Simulation summary

Compound & Space group & Theory & Remark & Heat of formation [eV per atom] \\
\hline
Y$_{4}$S & R$\bar{3}$m, rhombohedral & r2SCAN+SOC & - & -0.88 \\
Ga5AlP6 & C222 & vdW-DF3-opt1 & doubtful: it includes the strain energy of another functional's geometry & -0.44 \\
Fr$_{2}$NbOF$_{5}$ & I4mm, tetragonal & r2SCAN+rVV10 & - & -3.26 \\
Pt$_{3}$Au & P4/mmm, tetragonal & rev-vdW-DF2 & - & 0.04 \\
KLiTa$_{2}$O$_{6}$ & Fm$\bar{3}$m, cubic & SevenNet-l3i5 (machine-learned potential) & - & -2.61 \\
Ga2AlP2Sb & I-4m2 & DFT-PBEsol & - & -0.31 \\
EuMg$_{2}$Au & Cmcm, orthorhombic & PET-OMat-S (machine-learned potential) & - & -0.52 \\
InGeTe & R-3m & hybrid DFT (HSE06) & doubtful: it includes the strain energy of another functional's geometry & -0.26 \\